Calculated properties

- Nb5Ge3B [Pnma]: r2SCAN formation energy from the elements -0.48 eV atom⁻¹
- RbTeOF5 [P1]: r2SCAN formation energy from the elements -2.26 eV atom⁻¹
- Cs5AsS4F2 [Cm]: HSEsol formation energy from the elements -1.54 eV atom⁻¹
- Ti2NbMo2ReRu [Pnma]: r2SCAN formation energy from the elements -0.42 eV atom⁻¹
- TiTa2AlB4 [P63/mmc]: r2SCAN formation energy from the elements -0.82 eV atom⁻¹
- CrSi2-type WAl2 [P6222]: HSE06 formation energy from the elements -0.01 eV atom⁻¹
- ScHfRe3Al [R3m]: r2SCAN formation energy from the elements -0.47 eV atom⁻¹
- Ta2Si3As [Cmcm]: r2SCAN formation energy from the elements -0.40 eV atom⁻¹